First-principles data

Compound; Space group; Case; Theory; Remark; ²⁹Si isotropic hyperfine coupling constant [MHz]; b(²⁹Si) (A∥ = a + 2b) [MHz]
sinoite (Si₂N₂O); -; Al–B complex (Al_{Si}–B_{Si}), charge 0, spin 1, about C1 symmetry, nucleus: Si with 1 O at 1.62 Å and 3 N at 1.70 to 1.77 Å, 1.77 Å from the atom with the most spin; hybrid DFT (HSE06); the isotropic part lacks core polarization; 14.5; 0.11
diamond cubic Si; Fd3̄m; S–H complex (S_{Si}–Hᵢ), charge 0, spin 1/2, about C3v symmetry, nucleus: Si with 1 H at 1.52 Å and 3 Si at 2.33 Å, 4.53 Å from the atom with the most spin; hybrid DFT (HSE06); "the cell is far too small for this state; the isotropic part lacks core polarization"; -31.9; -0.18